compound & case & theory & remark & shortest Mo–Mo bond length [Å] & largest bond length d(Mo–Mo) [Å] & d(Mo–Si_ads) [Å] \\
\hline
bare Mo(110) & surface Mo atom (bonded to 10 Mo, and to Si of the adsorbate; 0.1 Å above the adsorbate-free surface's top heavy atom) beside reacted SiHCl3 (split into SiH (on Mo) and 3 × Cl (on Mo)), coverage 0.89 per nm² & r²SCAN+rVV10 & other products may be lower & 2.69 & 3.21 & 2.75 \\